K3ScV2O8 [P-3m1], hole carriers by HSE06 + SOC -> Seebeck coefficient (1e+18 cm⁻³ doping, 300 K) 754 uV/K, Seebeck coefficient (1e+19 cm⁻³ doping, 300 K) 556 uV/K, Seebeck coefficient (1e+20 cm⁻³ doping, 300 K) 358 uV/K, Seebeck coefficient (1e+21 cm⁻³ doping, 300 K) 168 uV/K